Computed values

| Crystal | Case | Method | Remark | Segregation energy from the sixth atomic layer to the second atomic layer (a fourfold site) (negative if favourable) [eV] | Segregation energy from the sixth atomic layer to the second atomic layer (a threefold site) (negative if favourable) [eV] | Segregation energy from layer 6 to layer 4, negative if favorable [eV] |
|---|---|---|---|---|---|---|
| bare GaAs(001)-β2(2×4) | neutral Be atom on Ga's site, A = 2.55 nm² per surface cell | r2SCAN+rVV10 | this method missed its lab check; a carrier lies partly on the slab's underside; may include the trapping of the dopant's carrier | 0.43 | 0.00 | -0.03 |
| (111)A-oriented GaAs with a clean 2×2 surface | neutral P atom on As's site, A = 1.66 nm² per surface cell | RPBE//r2SCAN+rVV10 | r2SCAN+rVV10 missed its lab check | 0.11 | 0.23 | 0.05 |